1. ScF3 (100) facet at its site of sixfold coordination, ligand transfer F* + HCl → Cl* + HF, which hands Cl to a top Sc atom (originally bonded to 6 F), 1.62 nm^2 surface supercell: transition-state theory on HSE06-D3(BJ)//r2SCAN+rVV10 (remark: r2SCAN+rVV10 missed its lab check on barriers; a barrierless path may exist; a higher saddle may lie on the way; a lower path may exist; the products lie above the transition state) log10 of the reaction rate per free site (s⁻¹) from the gas at 1 Torr and 150 °C 3.9, log10 of the reaction rate per free site (s⁻¹) from the gas at 1 Torr and 250 °C 3.5, log10 of the reaction rate per free site (s⁻¹) from the gas at 1 Torr and 350 °C 3.3